Calculated properties

We ran r2SCAN meta-GGA on FePd [P4/nmm] and found that its mean Bader basin volume (Fe) is 11.3 Å³ and its mean Bader basin volume (Pd) is 16.1 Å³.
We ran r2SCAN+rVV10 on SrPdSb [No. 109] and found that its mean Bader basin volume (Sr) is 19.7 Å³, its mean Bader basin volume (Pd) is 27.4 Å³ and its mean Bader basin volume (Sb) is 33.0 Å³.
We ran r2SCAN meta-GGA on Bi2CdRhO6 [No. 146] and found that its mean Bader basin volume (Bi) is 18.1 Å³, its mean Bader basin volume (Cd) is 14.2 Å³, its mean Bader basin volume (Rh) is 11.5 Å³ and its mean Bader basin volume (O) is 12.5 Å³.
When ZnIrSbO6 [No. 102] is calculated with r2SCAN meta-GGA, the mean Bader basin volume (Zn) is 8.3 Å³, the mean Bader basin volume (Ir) is 11.3 Å³, the mean Bader basin volume (Sb) is 9.4 Å³ and the mean Bader basin volume (O) is 11.7 Å³.
We ran r2SCAN meta-GGA on CsNaSeF6 [No. 149] and found that its mean Bader basin volume (Cs) is 37.9 Å³, its mean Bader basin volume (Na) is 8.4 Å³, its mean Bader basin volume (Se) is 9.7 Å³ and its mean Bader basin volume (F) is 17.6 Å³.
We ran r2SCAN meta-GGA on Na3Sr2RuO6 [C2/m] and found that its mean Bader basin volume (Na) is 8.8 Å³, its mean Bader basin volume (Sr) is 16.6 Å³, its mean Bader basin volume (Ru) is 10.3 Å³ and its mean Bader basin volume (O) is 16.3 Å³.
We ran r2SCAN meta-GGA on Mg3Ag2Au [No. 164] and found that its mean Bader basin volume (Mg) is 6.0 Å³, its mean Bader basin volume (Ag) is 27.6 Å³ and its mean Bader basin volume (Au) is 33.3 Å³.
When LiPb2SbTe4 [No. 10] is calculated with r2SCAN+rVV10, the mean Bader basin volume (Li) is 4.3 Å³, the mean Bader basin volume (Pb) is 27.3 Å³, the mean Bader basin volume (Sb) is 25.6 Å³ and the mean Bader basin volume (Te) is 40.8 Å³.